compound	space group	system	method	average DOS within approximately ±0.4 eV of the Fermi level [states/eV per atom]
RuSn2	No. 140	silver at the ruthenium position, 1/8 substitution	DFT (r2SCAN)	0.489
ZrRh5Si	No. 123	-	r²SCAN+rVV10	0.785
θ-Al2Cu	No. 140	-	DFT (LDA)	0.339
TaSiGe2	No. 115	-	SCAN	0.700